[PBEsol] (-111) facet of monoclinic HfO2 hydroxylated to 2.3 terminal and 2.3 bridging OH sites per nm², band of the bend of OH bonded to two Hf (the 3rd highest in wavenumber of 5 such; one mode per cell) at the reacting site after the step O-H* + HfCl4 → O-HfCl3* + HCl, A_cell = 1.3 nm² (remark: not checked against measurements; the product may have lower forms): integrated IR absorption intensity per cell, polarised along the surface normal = 67 km/mol
[CCSD(T)//ωB97X-D3(BJ)] the gas-phase dissociative electron attachment e⁻ + SnF(OH)3 → Sn(OH)3 + F⁻ (remark: not checked against measurements): thermodynamic threshold energy at 0 K = 1.59 eV